Simulation summary

## NdCo4B4 (P42/n)
DFT-r2SCAN results
NN B–B separation: 1.79 Å
nearest-neighbour Co–B distance: 1.98 Å
nearest-neighbour Nd–B distance: 2.80 Å

## GeSb2Se4 (R3m)
r²SCAN+rVV10 results
nearest-neighbour Ge–Se distance: 2.63 Å
nearest-neighbour Sb–Se distance: 2.78 Å

## Ra2CdO2Cl2 (C2/m, #12)
r²SCAN+rVV10 results
nearest-neighbour Cd–O distance: 2.01 Å
nearest-neighbour Ra–O distance: 2.61 Å
nearest-neighbour Cd–Cl distance: 3.14 Å

## Ag2PbCuF8 (P-1, #2)
DFT-r2SCAN results
nearest-neighbour Cu–F distance: 1.89 Å
nearest-neighbour Ag–F distance: 2.11 Å
nearest-neighbour Pb–F distance: 2.39 Å